Calculated properties

B4As3N (space group P-43m) was studied in PBE, where its energy of mixing from BN and BAs in the F-43m structure equals 446.9 meV/atom.